DFT results

Task: estimate the DFT (r2SCAN) result for an O atom (bonded to 2 Ga and 1 Zn; 3.28 Å from the defect) at an O vacancy holding one H (charge -1; as H on metal; the missing O was bonded to 1 Ga and 2 Zn; nearest metals Ga at 1.8 Å, Zn at 2.1 Å, In at 2.5 Å, Zn at 3.0 Å and Zn at 3.4 Å) in a-InGaZnO₄ (remark: not checked against measurements; a learned potential made the glass; metals trap two of the electrons, and in HSE06 such forms are almost never as stable as charge +1; includes a lasting rearrangement of the glass; without the cell's charged background, about 0.2 eV higher per unit of positive charge; with the core hole its sign may differ).
Answer: initial-state oxygen 1s core-electron binding energy minus its mean value in the film without defects 0.42 eV and O 1s binding energy shift in the initial-state approximation, relative to the same atom without the defect 0.33 eV